PBE run on VFe2Co [P4/mmm, #123] (remark: doubtful) finished: total magnetic moment per atom = 1.09 μB per atom
LDA run on Fe3Ga [Fm-3m, #225], lattice parameters set to Fe3Si values finished: total magnetic moment per atom = 1.39 μB per atom
r2SCAN run on Mn3Pd4O6F6 [I-43m] finished: total magnetic moment per atom = 0.24 μB per atom
PBE+U run on Ca2FeB2O6 [P2_1/c, #14] finished: total magnetic moment per atom = 0.00 μB per atom
PBEsol run on ferric chloride [Pm-3m, #221], at 8 GPa finished: total magnetic moment per atom = 0.00 μB per atom
HSE06 run on CdNiO2 [P3m1, #156], lattice parameters set to CdZnO2 values finished: total magnetic moment per atom = 0.50 μB per atom
r2SCAN run on V2Sb3O8 [C2/c, #15] finished: total magnetic moment per atom = 0.23 μB per atom
revPBE run on CaLu2CrO6 [R-3], on the lattice of CaLa2CrO6 finished: total magnetic moment per atom = 0.20 μB per atom
HSE06 run on Sr3Mn2O8 [R-3m, #166], lattice parameters set to Ba3Mn2O8 values finished: total magnetic moment per atom = 0.31 μB per atom
PBE run on KMnH3 [Pm-3m, #221], alternating spin-up and spin-down (111) planes finished: total magnetic moment per atom = 0.00 μB per atom
PBE run on MnFe2Ni9 [P-3m1, #164], (0001) plane strained biaxially by +3% finished: total magnetic moment per atom = 1.24 μB per atom
LDA run on CrCl3, sheet, +1% biaxial strain in its plane finished: total magnetic moment per atom = 0.75 μB per atom
BLYP run on Fe2Sn [Cmmm, #65] finished: total magnetic moment per atom = 0.00 μB per atom
LDA run on Fe2CoNi [Pmmm, #47] finished: total magnetic moment per atom = 1.51 μB per atom
r2SCAN run on Mg2CuZnO4 [Amm2, #38] finished: total magnetic moment per atom = 0.12 μB per atom
r2SCAN run on CdNiFe4O8 [R3m, #160], lattice parameters set to MgNiFe4O8 values finished: total magnetic moment per atom = 1.57 μB per atom